{"compound": "Ti4MnCu", "space_group": "P4/mmm", "method": "PET-OMat-S (machine-learned potential)", "formation energy [eV per atom]": -0.1}
{"compound": "H2Hg2O3", "space_group": "P-3m1", "method": "RPA@r²SCAN", "remark": "doubtful: it includes the strain energy of another functional's geometry", "formation energy [eV per atom]": -0.5}
{"compound": "Pb2CdSn3S6", "space_group": "C2/m", "method": "WC", "formation energy [eV per atom]": -0.6}
{"compound": "CuIrSnSe4", "space_group": "Imma", "method": "HSE", "remark": "doubtful: it includes the strain energy of another functional's geometry", "formation energy [eV per atom]": -0.5}
{"compound": "La2ZnPtO6", "space_group": "P21/c", "method": "MACE-MPA-0 (machine-learned potential)", "formation energy [eV per atom]": -2.4}
{"compound": "TaRh2", "space_group": "Cmcm", "method": "BLYP", "remark": "doubtful: it includes the strain energy of another functional's geometry", "formation energy [eV per atom]": -0.5}
{"compound": "Ni5Si", "space_group": "P-62m", "method": "MACE-MPA-0 (machine-learned potential)", "formation energy [eV per atom]": -0.3}
{"compound": "SrAgTeBr", "space_group": "P4/nmm", "method": "GGA-PBEsol", "formation energy [eV per atom]": -1.3}
{"compound": "ScInN2", "space_group": "P3m1", "method": "GGA-PBEsol", "formation energy [eV per atom]": -0.9}
{"compound": "Ba4AsO6", "space_group": "R-3c", "method": "HSE", "formation energy [eV per atom]": -2.2}
{"compound": "TaSn2S6", "space_group": "C2/m", "method": "r²SCAN+D3(BJ)", "formation energy [eV per atom]": -0.8}
{"compound": "Hf4Se2TeS5", "space_group": "Cm", "method": "optB88-vdW", "formation energy [eV per atom]": -1.6}